Calculated properties

C1 Fe1 Se3 (R-3c) by HSE06 hybrid DFT → maximum atom-resolved spin moment 2.193 μB
δ′-dititanium nitride, (001) plane strained biaxially by +0.8% by GGA-PBE → strain perpendicular to the (001) plane -0.469 %
N2 V1 Zr1 (P4/mmm) by GGA-PBE (remark: not the ground state) → atomic volume 10.8 Å3/atom
Co1 O6 Ti1 Y2 (Fm-3m) by HSE06 hybrid DFT (remark: doubtful: the run may have ended in a false, metastable or unconverged electronic or spin state) → magnetic moment per atom 0.09 μB per atom
CsLi6BiO6 (R-3m) by GGA-PBEsol → hole effective mass m$_h$* harmonically averaged over directions 1.663 m₀
Co12 Ta1 Ti3 (R-3m) by MACE-MPA-0 (machine-learned potential) → lowest ω$_{opt}$(Γ) (< 0 if imaginary) 84.74 cm⁻¹
SnSi5 (P3m1), +3.6% shear strain between [0001] and [11-20] by r2SCAN meta-GGA (remark: without LO-TO splitting) → highest optical phonon frequency at Γ 493 cm⁻¹
C2 Ge1 Mg1 N4 (C2/m) by GGA-PBE → calculated direct gap E$_g$,dir 1.554 eV
Al3 B2 Ga1 N6 (P1) by GGA-PBEsol → hole effective mass m$_h$* harmonically averaged over directions 0.654 m₀
PbTiO3 (Pm-3m), on the lattice of PbZrO3 by GW (G0W0@PBE) → calculated E$_g$ 2.51 eV
Hg4 Se1 Te3 (P3m1) by Stillinger-Weber (force field) → atomic volume 32.2 Å3/atom
Ta2VN3 (P3) by r2SCAN meta-GGA → mass density 11.66 g cm⁻³, mean NN distance 2.028 Å, lattice constant a 5.124 Å, c-axis lattice parameter 5.697 Å, average distance from the V site to its first coordination shell 2.056 Å
C1 Ge1 Pb1 Sn1 (Pmm2) by GGA-PBE → E$_f$ 0.79 eV atom⁻¹
Ga4 S1 Se1 Te2 (P3m1), P3m1 chemical order, 12% hetero-pairs by rSCAN (remark: doubtful: it includes the strain energy of another functional's geometry) → E$_f$ -0.54 eV atom⁻¹
CuPt-ordered Ga$_2$PAs by GGA-PBE → lattice constant a 3.976 Å, c-axis lattice parameter 19.49 Å, mass density 4.579 g cm⁻³, mean NN distance 2.411 Å
Al2 Nb1 (P6/mmm) by GGA-PBEsol → elastic stiffness constant C$_{13}$ 81.50 GPa, elastic stiffness constant C$_{33}$ 290.4 GPa, elastic stiffness constant C$_{44}$ 90.36 GPa, orientationally averaged unscreened plasma frequency 4.753 eV, basal-plane Drude plasma energy ħω_p 4.628 eV, c-axis Drude plasma frequency 4.996 eV